Computed values

According to HSE06 at r2SCAN's lattice, a B-on-Ga substitution in wurtzite GaN (charge +1, C3v symmetry) has an average B–N bond length over 3 bonds to the defect B of 1.531 Å.